MS0 gives a 2D sheet of CdI2-type VBr2 (4 layers) (remark: not the ground state) an ionization potential of 5.28 eV.
rev-vdW-DF2 predicts that a sheet of W3Mo2S6Se4 (space group Cm) (2 layers) has an ionization potential of 5.42 eV.